Calculated properties

VAu (P21/m) by BEEF-vdW -> atomic volume 16.1 Å3/atom
rhombohedral Ta4Mo (R-3m, no. 166) by HSE06 -> atomic volume 17.5 Å3/atom
tetragonal Lu2CrO6 (I-42m, no. 121) by HSE06 -> atomic volume 12.9 Å3/atom
monoclinic Cd2Hg4SeS5 (Cm, no. 8) by Stillinger-Weber (force field) -> atomic volume 25.5 Å3/atom
tetragonal ordered BeSe0.4Te0.6 (I-4m2, no. 119), under 6 GPa pressure by PBEsol -> atomic volume 18.5 Å3/atom
ScPd5As (P4/mmm) by HSE06 -> atomic volume 15.9 Å3/atom
MgAl2Ge2 (P-3m1) by rev-vdW-DF2 -> atomic volume 20.6 Å3/atom
monoclinic AgHgPO4 (Pc, no. 7) by PBEsol -> atomic volume 15.4 Å3/atom
tetragonal Ti4V4C3N (I4mm, no. 107) by MACE-MPA-0 (machine-learned potential) -> atomic volume 11.4 Å3/atom
Ge4C (R3m), +1% biaxial strain in the (0001) plane by PBEsol -> atomic volume 18.6 Å3/atom
AuGaTe2 (P1) by SevenNet-0+D3(BJ) (machine-learned potential) -> atomic volume 27.1 Å3/atom
trigonal LaYCN2O2 (P3m1, no. 156), under 10 GPa pressure by LDA -> atomic volume 13.6 Å3/atom